Calculated properties

r²SCAN+U run on Na2MgCrF7 (Imma), (013) surface finished: E_surf = 0.72 J/m2